First-principles data

The (S_O–V_Si) defect complex in alpha-quartz silicon(IV) oxide (charge 0, C1 symmetry, local vibrational mode: the highest of 2, mostly of atoms other than the defect's S, in a phonon gap) was studied in PBEsol at r2SCAN's lattice (remark: its lab check passed, but had no case like this; the defect's name may not fit its relaxed structure), where its harmonic vibrational wavenumber equals 953 cm-1.